Simulation summary

Formula & Symmetry & Method & Result \\
\hline
hexagonal GaMgPr & P$\bar{6}$2m, #189 & r2SCAN & imaginary part of the interband dielectric function at 3 eV 12; imaginary part of the interband dielectric function at 5 eV 6.6 \\
Ba2Ga2Al3 & C2/m & r2SCAN & imaginary part of the interband dielectric function at 3 eV 14; imaginary part of the interband dielectric function at 5 eV 4.8 \\
tetragonal Zn$_2$Pd$_9$W & P4/mmm, #123 & r2SCAN & imaginary part of the interband dielectric function at 3 eV 18; imaginary part of the interband dielectric function at 5 eV 5.9 \\
orthorhombic Al$_5$Ag$_3$Sr$_2$ & Ibam, #72 & r2SCAN & imaginary part of the interband dielectric function at 0.5 eV 96; imaginary part of the interband dielectric function at 0.75 eV 43; imaginary part of the interband dielectric function at 1 eV 26; imaginary part of the interband dielectric function at 1.25 eV 19; imaginary part of the interband dielectric function at 1.5 eV 19; imaginary part of the interband dielectric function at 2 eV 14 \\
cubic ZnPdRhTi & F$\bar{4}$3m, #216 & r2SCAN & imaginary part of the interband dielectric function at 3 eV 21; imaginary part of the interband dielectric function at 5 eV 8.0 \\
hexagonal Ga$_3$IrY$_3$Si$_2$ & P$\bar{6}$2m, #189 & r2SCAN & imaginary part of the interband dielectric function at 3 eV 21; imaginary part of the interband dielectric function at 5 eV 9.5 \\
tetragonal NbTa$_7$ & I4/mmm, #139 & r2SCAN & imaginary part of the interband dielectric function at 0.5 eV 16; imaginary part of the interband dielectric function at 0.75 eV 6.9; imaginary part of the interband dielectric function at 1 eV 6.5; imaginary part of the interband dielectric function at 1.25 eV 7.6; imaginary part of the interband dielectric function at 1.5 eV 7.4; imaginary part of the interband dielectric function at 2 eV 6.2 \\
trigonal BeNi$_2$Si$_2$ & P$\bar{3}$m1, #164 & r2SCAN & imaginary part of the interband dielectric function at 3 eV 16; imaginary part of the interband dielectric function at 5 eV 9.6 \\
Sc4SbS3 & P63/mmc & r2SCAN & imaginary part of the interband dielectric function at 3 eV 5.1; imaginary part of the interband dielectric function at 5 eV 6.1 \\
cubic GaFe$_3$ & Pm$\bar{3}$n, #223 & r2SCAN & imaginary part of the interband dielectric function at 0.5 eV 44; imaginary part of the interband dielectric function at 0.75 eV 30; imaginary part of the interband dielectric function at 1 eV 23; imaginary part of the interband dielectric function at 1.25 eV 20; imaginary part of the interband dielectric function at 1.5 eV 22; imaginary part of the interband dielectric function at 2 eV 20 \\
trigonal Pt$_2$PdBaSi$_2$ & P$\bar{3}$m1, #164 & r2SCAN & imaginary part of the interband dielectric function at 3 eV 8.6; imaginary part of the interband dielectric function at 5 eV 6.4 \\
Hf3RhN & Cmcm & r2SCAN & imaginary part of the interband dielectric function at 0.5 eV 51; imaginary part of the interband dielectric function at 0.75 eV 37; imaginary part of the interband dielectric function at 1 eV 30; imaginary part of the interband dielectric function at 1.25 eV 27; imaginary part of the interband dielectric function at 1.5 eV 27; imaginary part of the interband dielectric function at 2 eV 18 \\
hexagonal MoScB$_4$ & P6/mmm, #191 & r2SCAN & imaginary part of the interband dielectric function at 0.5 eV 32; imaginary part of the interband dielectric function at 0.75 eV 30; imaginary part of the interband dielectric function at 1 eV 23; imaginary part of the interband dielectric function at 1.25 eV 20; imaginary part of the interband dielectric function at 1.5 eV 21; imaginary part of the interband dielectric function at 2 eV 21 \\
hexagonal GaZnHf$_4$C$_2$ & P$\bar{6}$m2, #187 & r2SCAN & imaginary part of the interband dielectric function at 0.5 eV 27; imaginary part of the interband dielectric function at 0.75 eV 28; imaginary part of the interband dielectric function at 1 eV 33; imaginary part of the interband dielectric function at 1.25 eV 26; imaginary part of the interband dielectric function at 1.5 eV 19; imaginary part of the interband dielectric function at 2 eV 11 \\
monoclinic AgTe$_2$S & Cm, #8 & r2SCAN+rVV10 & imaginary part of the interband dielectric function at 3 eV 14; imaginary part of the interband dielectric function at 5 eV 4.4 \\
tetragonal InIr$_2$Nb$_2$ & P4/mbm, #127 & r2SCAN & imaginary part of the interband dielectric function at 3 eV 24; imaginary part of the interband dielectric function at 5 eV 17 \\